Computed values

Ti5N2 (C2/c)
functional: PBEsol+DMFT at 600 K with a fixed double counting, paramagnetic
charge gap of the paramagnetic DMFT solution: 0.0 eV
DMFT mass enhancement 1/Z: 1.20
electronic specific heat coefficient γ per formula unit from dynamical mean-field theory: 11.7 mJ/(mol K²)
largest single-axis instantaneous local moment from dynamical mean-field theory: 1.60 μ_B
largest long-lived local moment along one axis in paramagnetic DMFT: 0.14 μ_B

Mn2Co4GaGe (R-3m)
functional: r2SCAN+DMFT at 600 K with a fixed double counting, paramagnetic
charge gap of the paramagnetic DMFT solution: 0.0 eV
largest single-axis instantaneous local moment from dynamical mean-field theory: 3.53 μ_B
largest long-lived local moment along one axis in paramagnetic DMFT: 3.33 μ_B